AlIn<sub>2</sub>N<sub>6</sub>Sc<sub>3</sub> (#12) by GGA-PBEsol → atomic volume 11.2 Å³/atom
GeO<sub>8</sub>SiSn<sub>2</sub> (#44) by GGA-PBEsol → atomic volume 10.4 Å³/atom
Zr2SiGe (Pmn21) by GGA-PBEsol → atomic volume 17.8 Å³/atom
AlGa<sub>3</sub>P<sub>4</sub> (#215) by GFN1-xTB (tight binding) → atomic volume 22.2 Å³/atom